Simulation summary

At the DFT-HSE06 level, a neutral Zn-on-Al antisite in Y2ZnAl (space group Fm-3m) (32-atom cell) shows a density of states within about 0.4 eV of the Fermi level of 0.498 states/eV per atom.

At the DFT-r2SCAN level, Ir(Pt)^× in hexagonal Ir3Pt3V2 (space group #187) (periodic cell with 24 atoms) shows a density of states within about 0.4 eV of the Fermi level of 0.786 states/eV per atom.

At the DFT-r2SCAN level, V(Pd)^× (site 1 of 3) in tetragonal Ge3La2Pd4Si (space group #115) (periodic cell with 30 atoms) shows a density of states within about 0.4 eV of the Fermi level of 0.520 states/eV per atom.

According to DFT-r2SCAN, orthorhombic Ag6Al4CuNi5 (space group #42) has a density of states within about 0.4 eV of the Fermi level of 0.475 states/eV per atom and an energy of mixing from Cu3Ag3Al2 and Ni3Ag3Al2 in the Pmm2 structure of -5.448 meV/atom.

At the DFT-r2SCAN level, V(Ir)^× (next to 12 Ir) in hexagonal Ir3Ni (space group #187) (periodic cell with 36 atoms) shows a density of states within about 0.4 eV of the Fermi level of 1.285 states/eV per atom.

According to DFT-r2SCAN, Ag substituting for Ir in Mg2IrAl3 (space group R-3m) (1 in 8) has a density of states within about 0.4 eV of the Fermi level of 0.343 states/eV per atom.

At the DFT-r2SCAN level, a neutral Bi-on-Au antisite (site 2 of 4) in Au8Cu4Bi (space group C2/m) (26-atom cell) shows a density of states within about 0.4 eV of the Fermi level of 0.341 states/eV per atom.

At the DFT-HSE06 level, a neutral Al vacancy (site 1 of 2) in HfZr2Rh2NiAl3 (space group Cm) (27-atom cell) shows a density of states within about 0.4 eV of the Fermi level of 0.429 states/eV per atom.

According to DFT (LDA), a neutral Sn-on-Pd antisite (site 4 of 5) in Pd14SnSb (space group P4/mmm) (32-atom cell) has a density of states within about 0.4 eV of the Fermi level of 0.848 states/eV per atom.

According to DFT-r2SCAN, monoclinic MgRu5Y6 (space group #12) has a density of states within about 0.4 eV of the Fermi level of 0.582 states/eV per atom.

According to SOGGA, orthorhombic CoNi5Zn6 (space group #65) has a density of states within about 0.4 eV of the Fermi level of 0.480 states/eV per atom.

According to rev-vdW-DF2, Pd(Pt) (site 2 of 2) in monoclinic IrLa3Pt2 (space group #12) (sublattice concentration 1/12) has a density of states within about 0.4 eV of the Fermi level of 0.584 states/eV per atom.

According to HSE12s, V(Ir)^× (site 2 of 4) in monoclinic Ir8Y3Zr (space group #8) (periodic cell with 36 atoms) (remark: doubtful: the average over energy may be far from the value at the Fermi level itself, and can even change the other way) has a density of states within about 0.4 eV of the Fermi level of 0.567 states/eV per atom.

According to HSE12s, V(Ga)^× (4-fold site) in hexagonal Ba2Ga5InSr3 (space group #187) (periodic cell with 33 atoms) has a density of states within about 0.4 eV of the Fermi level of 0.521 states/eV per atom.

According to DFT-r2SCAN, tetragonal AuPd2Zn (space group #123) has a density of states within about 0.4 eV of the Fermi level of 0.465 states/eV per atom, a shear modulus (Hill average) of 40.78 GPa, a Young's modulus (Hill average) of 112.8 GPa, an elastic constant C11 of 209.8 GPa, an elastic constant C12 of 113.2 GPa and an elastic constant C13 of 157.8 GPa.

At the v2-sregTM level, Al(Co)^× in orthorhombic Al4CoTi (space group #38) (periodic cell with 36 atoms) shows a density of states within about 0.4 eV of the Fermi level of 0.525 states/eV per atom.

According to GFN1-xTB (tight binding), Bi(Sn) in monoclinic Ge11Sn (space group #8) (sublattice concentration 1/4) has a density of states within about 0.4 eV of the Fermi level of 0.154 states/eV per atom.

According to r2SCAN+rVV10, WPt6Cu (space group P4/mmm) has a density of states within about 0.4 eV of the Fermi level of 0.656 states/eV per atom.

According to GFN1-xTB (tight binding), V(Se)^× (site 3 of 4) in monoclinic Se8TaTiZr2 (space group #12) (periodic cell with 24 atoms) (remark: doubtful: it relaxed to a cell whose proportions differ from the given one's by over 8%) has a density of states within about 0.4 eV of the Fermi level of 0.946 states/eV per atom.

According to DFT-PBEsol, Sn(Ni) in trigonal NiS6Ti3 (space group #163) (sublattice concentration 1/4) has a density of states within about 0.4 eV of the Fermi level of 0.424 states/eV per atom.

According to HSE03, tetragonal Pd2RuTa (space group #123) has a density of states within about 0.4 eV of the Fermi level of 0.511 states/eV per atom.

At the LDA (VWN) level, monoclinic Ag4S3Se2Te (space group #12) shows a density of states within about 0.4 eV of the Fermi level of 0.478 states/eV per atom.

According to MGGAC, Au substituting for Ag (next to 10 Ag and 2 As) in Ag8As (space group I4/mmm) (1 in 24) has a density of states within about 0.4 eV of the Fermi level of 0.289 states/eV per atom.

At the DFT-r2SCAN level, W8Ge2GaSi13 (space group Cm) (middle pair) shows a density of states within about 0.4 eV of the Fermi level of 0.190 states/eV per atom.